First-principles data

At the PW91 level, ordered Ge0.75Si0.25O2 in C2/m (remark: doubtful: it includes the strain energy of another functional's geometry) shows a formation energy of -1.86 eV per atom.
According to LAK, ZrNbSn2S4Se4 in P3m1 (remark: doubtful: it includes the strain energy of another functional's geometry) has a formation energy of -0.85 eV per atom.
At the PBE+D3(BJ) level, a 2D slab of GeAsSe shows a formation energy of -0.04 eV per atom.
According to MACE-MPA-0 (machine-learned potential), NbSTe in R3m (remark: doubtful: it includes the strain energy of another functional's geometry) has a formation energy of -0.70 eV per atom.
According to LDA, NbPtS4 in P2/m has a formation energy of -0.87 eV per atom.
At the r2SCAN level, HfZr3O8 in R-3m shows a formation energy of -3.77 eV per atom.
At the AM05 level, Ag2CuAl in I-4m2 shows a formation energy of -0.08 eV per atom.
At the PBE+D3(BJ) level, B2AlAsSb2 in P3m1 shows a formation energy of 0.17 eV per atom.
At the AM05 level, BiGaS3 in P21/m (remark: doubtful: it includes the strain energy of another functional's geometry) shows a formation energy of -0.49 eV per atom.
At the PBEsol level, TaNbP2 in P-6 shows a formation energy of -0.45 eV per atom.
At the LDA level, IrWO5 in Amm2 shows a formation energy of -1.78 eV per atom.
At the optB88-vdW level, ordered Cd0.5Mg0.5Pt2 in P-6 (remark: doubtful: it includes the strain energy of another functional's geometry) shows a formation energy of -0.36 eV per atom.
At the r2SCAN level, MoRe in Cmm2 (remark: doubtful: it includes the strain energy of another functional's geometry) shows a formation energy of 0.10 eV per atom.
At the PBEsol level, NaScHfTiO6 in F-43m shows a formation energy of -2.74 eV per atom.
At the revPBE level, YSc2InN4 in P4mm shows a formation energy of -1.11 eV per atom.
At the r2SCAN level, W2MoO9 in Cmmm shows a formation energy of -2.16 eV per atom.